DFT results

At the PBEsol ΔSCF on r²SCAN+rVV10 geometries level, an Al atom (bonded to 3 O and Al of the surface) of the adsorbed product of the step O-H* + (O)2AlCl* → (O)3Al* + HCl (earlier: AlCl3 monomer binds at O-H and loses Cl as HCl, then the grafted group loses Cl as HCl to another O-H) on hydroxylated α-Al2O3(0001), with 15.3 bridging OH per nm² (coverage 0.73 per nm²) (remark: not checked against measurements; the product may have lower forms) shows a core-level Al 2p3/2 binding-energy shift (relative to Al bonded to 3 Cl in gaseous AlCl3) of -5.18 eV.